Relaxed structures from a DFT study of Si on As's site at the As core of the Lomer edge dislocation in GaAs (F-43m)

They can include metastable forms and reference structures, such as a clean host or a free molecule. Learned potentials proposed many of the starting structures, and made any amorphous part.

The defect in the dipole's cell (As279Ga280Si, charge -1), relaxed in r2SCAN:
560
Lattice="19.9079 -20.1493 -2.0116 19.9108 20.1493 1.9971 0 0 16.0337" pbc="T T T"
Ga 19.951 -18 -0.007
As 22.047 -16.564 -0.009
As 18.079 -16.511 -0.008
Ga 24.43 -12.283 -0.009
Ga 20.437 -12.249 -0.008
Ga 16.54 -12.144 -0.006
Ga 12.629 -12 -0.006
As 26.511 -10.884 -0.01
As 18.529 -10.755 -0.007
As 22.452 -10.812 -0.009
As 10.615 -10.684 -0.004
As 14.632 -10.683 -0.006
Ga 8.633 -6.679 -0.003
Ga 12.598 -6.678 -0.005
Ga 16.499 -6.565 -0.006
Ga 20.37 -6.475 -0.008
Ga 24.381 -6.468 -0.01
Ga 28.47 -6.377 -0.011
Ga 32.58 -6.377 -0.012
As 10.615 -5.364 -0.004
As 6.728 -5.225 -0.003
As 14.503 -5.225 -0.005
As 18.356 -5.037 -0.007
As 22.32 -5.027 -0.008
As 26.359 -4.975 -0.01
As 34.691 -4.975 -0.012
As 30.525 -4.855 -0.011
Ga 9.398 -1.239 -0.004
Ga 11.833 -1.239 -0.004
Ga 5.55 -0.823 -0.002
Ga 15.68 -0.822 -0.007
Ga 1.535 -0.741 -0.001
Ga 19.697 -0.741 -0.007
Ga 23.738 -0.694 -0.009
Ga 37.313 -0.694 -0.014
Ga 27.84 -0.613 -0.016
Ga 33.213 -0.614 -0.018
As 19.55 -19.403 1.996
Ga 18.285 -15.093 1.995
Ga 22.254 -15.14 1.996
As 20.326 -13.672 1.997
As 24.345 -13.737 1.995
As 16.469 -13.52 1.998
Ga 18.529 -9.361 1.997
Ga 22.454 -9.366 1.995
Ga 26.501 -9.393 1.994
Ga 10.615 -9.341 1.996
Ga 14.626 -9.337 1.996
As 8.607 -8.02 2.001
As 12.623 -8.019 1.999
As 16.577 -7.933 1.998
As 20.471 -7.9 1.996
As 24.465 -7.929 1.995
As 28.512 -7.876 1.994
Ga 10.615 -4.031 2
Ga 6.844 -3.864 2.001
Ga 14.388 -3.864 1.999
Ga 18.164 -3.624 1.996
Ga 22.137 -3.594 1.996
Ga 26.231 -3.515 1.994
Ga 34.82 -3.516 1.992
Ga 30.526 -3.356 1.993
As 8.791 -2.512 2
As 12.44 -2.514 2
As 5.119 -2.215 2.002
As 16.112 -2.214 1.997
As 20.052 -2.148 1.997
As 24.064 -2.117 1.995
As 36.986 -2.117 1.991
As 28.229 -2.02 1.994
As 32.822 -2.02 1.992
Ga 8.182 1.91 2.002
Ga 13.05 1.91 1.999
Ga 4.054 2.099 2.003
Ga 17.179 2.099 1.997
Ga 21.19 2.149 1.996
Ga 25.13 2.209 1.996
Ga 35.923 2.209 1.99
Ga 28.835 2.734 1.997
Ga 32.218 2.73 1.99
As 10.616 3.106 2
As 6.241 3.468 2.002
As 14.991 3.467 1.999
As 19.094 3.585 1.997
As 23.062 3.638 1.996
As 26.768 3.922 1.994
As 34.283 3.921 1.992
Si 30.528 4.274 1.993
Ga 8.6 7.718 2.001
Ga 12.634 7.718 2
Ga 16.711 7.866 1.998
Ga 20.705 7.9 1.997
Ga 24.6 8.006 1.995
Ga 28.512 8.15 1.994
As 10.617 9.242 2.001
As 14.63 9.265 1.999
As 18.689 9.336 1.998
As 22.612 9.395 1.996
As 26.508 9.466 1.995
Ga 24.643 13.585 1.995
Ga 16.761 13.681 1.999
Ga 20.772 13.674 1.997
As 18.821 15.122 1.998
As 22.785 15.112 1.996
Ga 30.526 5.524 3.935
Ga 19.941 -18.002 4
As 22.039 -16.565 3.999
As 18.065 -16.511 3.999
Ga 24.43 -12.283 3.999
Ga 20.437 -12.249 4
Ga 16.541 -12.143 4
Ga 12.634 -11.98 3.999
As 26.511 -10.885 3.998
As 18.53 -10.754 4.002
As 22.452 -10.812 3.999
As 10.615 -10.675 4.006
As 14.639 -10.674 4.006
Ga 8.633 -6.678 4.004
Ga 12.598 -6.677 4.002
Ga 16.499 -6.564 4.002
Ga 20.37 -6.475 4
Ga 24.381 -6.468 3.999
Ga 28.471 -6.377 3.998
Ga 32.58 -6.377 3.997
As 10.615 -5.363 4.004
As 6.727 -5.224 4.005
As 14.504 -5.225 4.003
As 18.357 -5.037 4.001
As 22.321 -5.027 4
As 26.359 -4.975 3.998
As 34.691 -4.975 3.996
As 30.525 -4.855 3.997
Ga 9.398 -1.238 4.004
Ga 11.833 -1.239 4.004
Ga 5.55 -0.822 4.007
Ga 15.681 -0.822 4.002
Ga 1.534 -0.741 4.008
Ga 19.697 -0.741 4.001
Ga 23.738 -0.695 4
Ga 37.312 -0.694 3.995
Ga 27.84 -0.615 4.005
Ga 33.211 -0.614 4.003
As 7.748 0.529 4.006
As 13.482 0.529 4.002
As 3.674 0.695 4.007
As 17.556 0.695 4
As 21.59 0.746 3.999
As 25.631 0.816 3.999
As 35.42 0.817 3.993
As 29.281 1.347 3.99
As 31.771 1.348 3.987
Ga 10.616 4.633 4.004
Ga 6.401 4.91 4.006
Ga 14.832 4.91 4.003
Ga 18.886 5.009 4.002
Ga 22.855 5.055 3.999
Ga 26.693 5.309 3.986
Ga 34.357 5.309 3.984
As 8.581 6.213 4.005
As 12.651 6.213 4.004
As 16.795 6.412 4.003
As 20.815 6.477 4.002
As 24.67 6.63 3.999
As 28.533 6.834 4.008
As 32.518 6.835 4.007
Ga 10.617 10.748 4.005
Ga 14.641 10.756 4.004
Ga 18.687 10.782 4.002
Ga 22.612 10.789 4
Ga 26.515 10.812 3.997
As 16.677 12.22 4.003
As 20.67 12.25 4.001
As 24.564 12.216 3.999
As 12.63 12.273 4.004
Ga 22.978 16.525 4
Ga 19.005 16.555 4.002
As 21.09 18.002 4.001
As 19.548 -19.404 6.005
Ga 18.283 -15.096 6.004
Ga 22.252 -15.141 6.004
As 20.324 -13.673 6.004
As 24.343 -13.738 6.003
As 16.47 -13.519 6.006
Ga 18.53 -9.36 6.006
Ga 22.454 -9.367 6.004
Ga 26.501 -9.394 6.003
Ga 10.615 -9.333 6.007
Ga 14.629 -9.331 6.007
As 8.606 -8.016 6.01
As 12.624 -8.015 6.008
As 16.58 -7.929 6.008
As 20.471 -7.899 6.005
As 24.464 -7.93 6.003
As 28.512 -7.877 6.002
Ga 10.615 -4.03 6.008
Ga 6.844 -3.863 6.009
Ga 14.388 -3.863 6.007
Ga 18.164 -3.623 6.005
Ga 22.136 -3.595 6.004
Ga 26.227 -3.521 6.005
Ga 34.823 -3.521 6.003
Ga 30.526 -3.364 6.005
As 8.791 -2.512 6.008
As 12.44 -2.513 6.008
As 5.118 -2.214 6.011
As 16.112 -2.214 6.006
As 20.053 -2.147 6.005
As 24.064 -2.118 6.004
As 36.986 -2.118 5.999
As 28.228 -2.031 6.006
As 32.822 -2.031 6.004
Ga 8.18 1.909 6.01
Ga 13.052 1.909 6.007
Ga 4.048 2.099 6.012
Ga 17.184 2.099 6.005
Ga 21.2 2.148 6.003
Ga 25.142 2.208 6
Ga 35.91 2.209 5.994
Ga 28.806 2.684 5.991
Ga 32.245 2.685 5.989
As 10.616 3.106 6.009
As 6.237 3.467 6.01
As 14.994 3.467 6.007
As 19.101 3.584 6.005
As 23.075 3.638 6.003
As 26.779 3.935 5.996
As 34.272 3.935 5.994
As 30.525 4.295 5.995
Ga 8.6 7.718 6.01
Ga 12.634 7.718 6.008
Ga 16.711 7.865 6.007
Ga 20.705 7.9 6.005
Ga 24.6 8.007 6.001
Ga 28.509 8.169 5.998
As 10.617 9.242 6.009
As 14.63 9.264 6.008
As 18.689 9.336 6.007
As 22.611 9.396 6.004
As 26.502 9.474 6.006
Ga 24.643 13.585 6.002
Ga 16.761 13.681 6.007
Ga 20.771 13.674 6.006
As 18.821 15.122 6.006
As 22.785 15.112 6.005
Ga 19.941 -18.003 8.01
As 22.038 -16.565 8.008
As 18.066 -16.511 8.009
Ga 20.436 -12.25 8.009
Ga 24.429 -12.284 8.007
Ga 16.54 -12.143 8.011
Ga 12.631 -11.981 8.012
As 26.51 -10.886 8.006
As 18.529 -10.754 8.01
As 22.451 -10.813 8.007
As 10.615 -10.673 8.013
As 14.637 -10.676 8.011
Ga 8.632 -6.675 8.014
Ga 12.598 -6.674 8.012
Ga 16.501 -6.561 8.011
Ga 20.37 -6.475 8.009
Ga 24.379 -6.47 8.008
Ga 28.469 -6.38 8.007
Ga 32.581 -6.38 8.006
As 10.615 -5.361 8.013
As 6.726 -5.222 8.014
As 14.505 -5.223 8.012
As 18.358 -5.035 8.009
As 22.321 -5.028 8.009
As 26.358 -4.979 8.008
As 34.692 -4.979 8.006
As 30.525 -4.86 8.007
Ga 9.398 -1.238 8.013
Ga 11.833 -1.239 8.013
Ga 5.549 -0.822 8.015
Ga 15.681 -0.822 8.01
Ga 1.533 -0.741 8.016
Ga 19.698 -0.741 8.009
Ga 23.738 -0.697 8.007
Ga 37.313 -0.696 8.003
Ga 27.831 -0.62 8.006
Ga 33.22 -0.619 8.004
As 7.748 0.528 8.014
As 13.483 0.529 8.011
As 3.673 0.694 8.016
As 17.558 0.695 8.009
As 21.592 0.746 8.008
As 25.631 0.817 8.007
As 35.421 0.818 8.001
As 29.283 1.348 8.004
As 31.768 1.349 8.002
Ga 10.616 4.632 8.013
Ga 6.4 4.91 8.014
Ga 14.833 4.909 8.011
Ga 18.889 5.008 8.01
Ga 22.858 5.053 8.008
Ga 26.687 5.303 8.001
Ga 34.365 5.303 7.999
Ga 30.526 5.57 8.002
As 8.58 6.212 8.013
As 12.652 6.212 8.012
As 16.797 6.411 8.011
As 20.817 6.476 8.009
As 24.67 6.631 8.007
As 28.519 6.839 8.006
As 32.532 6.84 8.004
Ga 10.617 10.747 8.013
Ga 14.641 10.755 8.012
Ga 18.687 10.782 8.011
Ga 22.612 10.789 8.008
Ga 26.513 10.818 8.008
As 16.677 12.219 8.012
As 20.67 12.25 8.01
As 24.562 12.22 8.009
As 12.63 12.272 8.012
Ga 22.978 16.526 8.009
Ga 19.006 16.555 8.011
As 21.089 18.002 8.009
As 19.548 -19.404 10.014
Ga 18.283 -15.096 10.015
Ga 22.252 -15.141 10.013
As 20.324 -13.673 10.013
As 24.343 -13.738 10.012
As 16.47 -13.519 10.016
Ga 18.529 -9.361 10.014
Ga 22.454 -9.368 10.012
Ga 26.5 -9.395 10.011
Ga 10.615 -9.333 10.018
Ga 14.629 -9.33 10.014
As 8.606 -8.016 10.017
As 12.624 -8.015 10.015
As 16.58 -7.929 10.014
As 20.471 -7.9 10.013
As 24.463 -7.932 10.011
As 28.511 -7.879 10.01
Ga 10.615 -4.03 10.018
Ga 6.844 -3.863 10.019
Ga 14.388 -3.863 10.017
Ga 18.164 -3.623 10.014
Ga 22.136 -3.595 10.013
Ga 26.227 -3.52 10.011
Ga 34.824 -3.52 10.009
Ga 30.526 -3.363 10.01
As 8.791 -2.511 10.017
As 12.44 -2.513 10.017
As 5.118 -2.214 10.02
As 16.112 -2.214 10.015
As 20.053 -2.147 10.014
As 24.064 -2.118 10.012
As 36.986 -2.117 10.007
As 28.228 -2.025 10.011
As 32.823 -2.025 10.009
Ga 8.18 1.909 10.019
Ga 13.052 1.909 10.015
Ga 4.048 2.098 10.02
Ga 17.185 2.098 10.014
Ga 21.2 2.147 10.013
Ga 25.139 2.205 10.013
Ga 35.912 2.206 10.007
Ga 28.796 2.68 10.01
Ga 32.255 2.68 10.009
As 10.616 3.106 10.017
As 6.237 3.467 10.019
As 14.995 3.466 10.016
As 19.102 3.584 10.014
As 23.075 3.637 10.013
As 26.775 3.935 10.011
As 34.276 3.935 10.009
As 30.526 4.281 10.01
Ga 8.599 7.718 10.018
Ga 12.634 7.717 10.016
Ga 16.712 7.865 10.015
Ga 20.706 7.899 10.013
Ga 24.601 8.006 10.012
Ga 28.511 8.168 10.011
As 10.617 9.241 10.017
As 14.631 9.263 10.016
As 18.69 9.335 10.015
As 22.613 9.395 10.012
As 26.504 9.473 10.011
Ga 24.642 13.589 10.012
Ga 16.763 13.679 10.017
Ga 20.771 13.674 10.014
As 18.821 15.122 10.015
As 22.783 15.114 10.013
Ga 19.941 -18.001 12.019
As 22.039 -16.565 12.017
As 18.066 -16.511 12.019
Ga 24.43 -12.284 12.016
Ga 20.437 -12.249 12.018
Ga 16.541 -12.143 12.021
Ga 12.634 -11.979 12.025
As 26.51 -10.885 12.015
As 18.53 -10.754 12.018
As 22.452 -10.813 12.016
As 10.615 -10.674 12.019
As 14.639 -10.674 12.016
Ga 8.633 -6.678 12.023
Ga 12.598 -6.677 12.021
Ga 16.499 -6.564 12.02
Ga 20.369 -6.476 12.017
Ga 24.379 -6.47 12.015
Ga 28.469 -6.38 12.014
Ga 32.581 -6.38 12.013
As 10.615 -5.363 12.021
As 6.727 -5.224 12.022
As 14.504 -5.225 12.02
As 18.356 -5.037 12.018
As 22.32 -5.028 12.017
As 26.358 -4.979 12.014
As 34.692 -4.979 12.012
As 30.525 -4.86 12.013
Ga 9.398 -1.238 12.021
Ga 11.833 -1.239 12.022
Ga 5.549 -0.822 12.024
Ga 15.681 -0.822 12.019
Ga 1.533 -0.741 12.025
Ga 19.698 -0.741 12.018
Ga 23.738 -0.697 12.017
Ga 37.313 -0.696 12.012
Ga 27.831 -0.62 12.016
Ga 33.22 -0.619 12.014
As 7.748 0.528 12.023
As 13.483 0.529 12.02
As 3.673 0.694 12.025
As 17.558 0.695 12.018
As 21.592 0.746 12.018
As 25.63 0.817 12.019
As 35.421 0.818 12.013
As 29.283 1.348 12.017
As 31.767 1.348 12.015
Ga 10.616 4.632 12.021
Ga 6.4 4.91 12.023
Ga 14.833 4.909 12.02
Ga 18.889 5.008 12.019
Ga 22.858 5.053 12.019
Ga 26.687 5.304 12.02
Ga 34.365 5.303 12.018
Ga 30.526 5.571 12.018
As 8.58 6.212 12.022
As 12.652 6.212 12.021
As 16.797 6.411 12.02
As 20.817 6.476 12.018
As 24.67 6.631 12.017
As 28.519 6.839 12.015
As 32.533 6.84 12.013
Ga 10.617 10.746 12.021
Ga 14.642 10.754 12.02
Ga 18.688 10.781 12.019
Ga 22.612 10.789 12.017
Ga 26.513 10.818 12.015
As 16.678 12.217 12.02
As 20.67 12.249 12.018
As 24.562 12.22 12.015
As 12.63 12.27 12.021
Ga 22.978 16.526 12.018
Ga 19.006 16.555 12.019
As 21.089 18.002 12.018
As 19.55 -19.403 14.023
Ga 18.285 -15.093 14.024
Ga 22.255 -15.14 14.021
As 20.326 -13.672 14.021
As 24.345 -13.737 14.02
As 16.469 -13.52 14.023
Ga 18.529 -9.361 14.023
Ga 22.454 -9.367 14.02
Ga 26.501 -9.394 14.019
Ga 10.615 -9.341 14.029
Ga 14.626 -9.337 14.026
As 8.607 -8.02 14.026
As 12.623 -8.019 14.024
As 16.577 -7.933 14.024
As 20.47 -7.9 14.021
As 24.464 -7.93 14.02
As 28.512 -7.877 14.019
Ga 10.615 -4.031 14.026
Ga 6.844 -3.864 14.026
Ga 14.388 -3.864 14.025
Ga 18.164 -3.624 14.022
Ga 22.136 -3.595 14.021
Ga 26.228 -3.521 14.017
Ga 34.824 -3.521 14.015
Ga 30.526 -3.363 14.015
As 8.791 -2.512 14.025
As 12.44 -2.514 14.026
As 5.119 -2.215 14.028
As 16.112 -2.215 14.023
As 20.052 -2.148 14.022
As 24.064 -2.118 14.021
As 36.986 -2.118 14.016
As 28.228 -2.03 14.017
As 32.823 -2.03 14.014
Ga 8.18 1.909 14.027
Ga 13.052 1.909 14.024
Ga 4.048 2.099 14.029
Ga 17.184 2.099 14.022
Ga 21.2 2.148 14.023
Ga 25.142 2.209 14.025
Ga 35.91 2.209 14.019
Ga 28.806 2.685 14.029
Ga 32.245 2.684 14.027
As 10.616 3.106 14.025
As 6.237 3.467 14.027
As 14.994 3.467 14.024
As 19.101 3.584 14.023
As 23.075 3.638 14.023
As 26.779 3.935 14.025
As 34.272 3.935 14.023
As 30.526 4.294 14.024
Ga 8.6 7.718 14.026
Ga 12.634 7.717 14.025
Ga 16.711 7.865 14.024
Ga 20.705 7.9 14.022
Ga 24.6 8.007 14.022
Ga 28.508 8.169 14.023
As 10.617 9.241 14.026
As 14.631 9.264 14.025
As 18.689 9.336 14.023
As 22.611 9.396 14.02
As 26.502 9.475 14.017
Ga 24.643 13.585 14.021
Ga 16.763 13.679 14.023
Ga 20.772 13.673 14.022
As 18.821 15.121 14.023
As 22.785 15.112 14.022
As 7.748 0.528 16.032
As 13.482 0.529 16.028
As 3.675 0.694 16.033
As 17.556 0.695 16.027
As 21.59 0.746 16.026
As 25.631 0.816 16.027
As 35.421 0.817 16.021
As 29.279 1.35 16.033
As 31.77 1.347 16.029
Ga 10.616 4.632 16.03
Ga 6.401 4.91 16.031
Ga 14.832 4.91 16.028
Ga 18.886 5.009 16.027
Ga 22.855 5.055 16.028
Ga 26.693 5.31 16.035
Ga 34.357 5.309 16.033
As 8.581 6.213 16.03
As 12.651 6.212 16.029
As 16.795 6.412 16.028
As 20.815 6.477 16.026
As 24.67 6.63 16.024
As 28.532 6.835 16.013
As 32.517 6.835 16.011
Ga 10.617 10.747 16.03
Ga 14.641 10.755 16.029
Ga 18.687 10.782 16.028
Ga 22.612 10.789 16.025
Ga 26.515 10.812 16.026
As 16.677 12.219 16.028
As 20.67 12.249 16.026
As 24.564 12.216 16.025
As 12.63 12.272 16.03
Ga 22.978 16.525 16.026
Ga 19.006 16.554 16.027
As 21.09 18.001 16.026
Ga 30.524 5.525 16.083
